Calculations on a sheet of SnBiSbTe4 [R3m] (1 layer) with rev-vdW-DF2 yield an energy of formation of -0.16 eV per atom. Calculations on Fe3Mn3HfGe6 [P2] with r²SCAN (remark: doubtful: it includes the strain energy of another functional's geometry) yield an energy of formation of -0.20 eV per atom. With PBE, we obtain for Na3BN2 [P21/c] an energy of formation of -0.52 eV per atom. With MACE-MPA-0 (machine-learned potential), we obtain for CdZnGeSiO6 [Pc] an energy of formation of -1.79 eV per atom. As measured, YAlO3 (perovskite, Pnma) has a formation enthalpy of -1813.4 kJ/mol (298 K). Calculations on YAlO3 (yttrium orthoaluminate) [R-3c] with MACE-MPA-0 (machine-learned potential) yield an energy of formation of -3.43 eV per atom. Calculations on WHfTe8 [P422] with MACE-MPA-0 (machine-learned potential) yield an energy of formation of -0.30 eV per atom. With PW91, we obtain for Ti2CN [P4/mmm] an energy of formation of -1.53 eV per atom. Calculations on ZrTi3S8 [P2/m] with LDA yield an energy of formation of -1.63 eV per atom. With RPBE, we obtain for Ba3TiNb2O9 [P-3m1] (remark: doubtful: it includes the strain energy of another functional's geometry) an energy of formation of -2.90 eV per atom. Calculations on a sheet of In3Se2S with PBEsol+D3(BJ) (remark: doubtful: it includes the strain energy of another functional's geometry) yield an energy of formation of -0.38 eV per atom. With PET-OMat-S (machine-learned potential), we obtain for Ga2In3P3As2 [Cm] an energy of formation of -0.27 eV per atom. Calculations on SnPb4MgSe6 [P2/m] with PBE yield an energy of formation of -0.63 eV per atom. With LDA, we obtain for MnFe2CoNi2 [P2/m] (remark: doubtful: it includes the strain energy of another functional's geometry) an energy of formation of 0.18 eV per atom. Calculations on Zn5S4Te [I-4m2] with r2SCAN+D3(BJ) (remark: doubtful: it includes the strain energy of another functional's geometry) yield an energy of formation of -0.88 eV per atom. In experiments on GeSb2Te4 (phase not stated), the formation enthalpy is -92 kJ/mol. Calculations on GeSb2Te4 (GST124) [R3m] with r2SCAN+rVV10 (remark: doubtful: it includes the strain energy of another functional's geometry) yield an energy of formation of -0.08 eV per atom. With PBE+D3(BJ), we obtain for Bi2TeSSe [Pm] an energy of formation of -0.34 eV per atom.